1. cleavage of Ti(C2H4)I3* into TiI3* and C2H4* on γ-TiAl(110) terminated by Al: optB88-vdW//rev-vdW-DF2 (remark: this method puts whole depositions too far uphill) energy of reaction with all species adsorbed separately 0.41 eV
2. the reaction CH3CH* → CH3C* + H* on Ir(111): RPBE//rev-vdW-DF2 (remark: not checked against measurements) energy of reaction with all species adsorbed separately -0.96 eV
3. amorphous SiO2 with 4.1 OH per nm², reaction [C5H9O2]* + HfCp(NMe2)3 → NMe2* + [C5H9O2]Hf(C5H5)(NMe2)2 (HfCp(NMe2)3 = (cyclopentadienyl)tris(dimethylamido)hafnium) at a full inhibitor layer of pivalic acid (bound by tBuCOOH + OH* → C5H9O2* + H2O; 2.8 per nm²), 1.45 nm² cell: r2SCAN+rVV10 (remark: not checked against measurements; one patch of a glass that a learned potential made; the slab has a lower form) ΔE, separated reactants → adsorbed products -1.17 eV, net reaction energy with reactants and products at infinite separation -0.89 eV
4. the reaction PtF6* + SiH3* → PtF5* + SiH3F* on Si-terminated PtSi(011) (axes b < a < c): rev-vdW-DF2 (remark: this method puts whole depositions too far uphill) energy of reaction with all species adsorbed separately -1.15 eV